First-principles data

Compound	Case	Functional	Remark	Result
a free-standing (001) film of 6 cation layers cut from monoclinic (P21/c) ZrO2	at +1.5% biaxial strain, bare	r²SCAN+rVV10	the same calculation in HSE06 missed its lab check; the k-mesh can miss a band edge	E_vac − E_VBM(bulk) averaged over both surfaces 7.51 eV
unsupported 7-cation-layer Hf₀.₅Zr₀.₅O₂ (001) slab cleaved from the tetragonal P42/nmc phase	indexing cell: 3.6 × 3.6 × 5.2 Å, cation order: alternating Hf/Zr planes, adsorbates: none	r²SCAN+rVV10	not checked against measurements; the k-mesh can miss a band edge	energy from the valence band maximum to the vacuum level (average of both surfaces) 7.61 eV; electron affinity E_vac − E_C (avg. of both sides) 3.55 eV; calculated bandgap energy (counting any surface states) 4.1 eV
unsupported 8-cation-layer HfO₂ (112) slab cleaved from the tetragonal P42/nmc phase	top and bottom surfaces each with 1 HCl added per 36 Å², Miller indices of the 3.6 × 3.6 × 5.2 Å cell	r²SCAN+rVV10	the same calculation in HSE06 missed its lab check; it may have no barrier to the lower form; sensitive to the arrangement of H; only metastable; the k-mesh can miss a band edge	E_vac − E_VBM(bulk) averaged over both surfaces 8.86 eV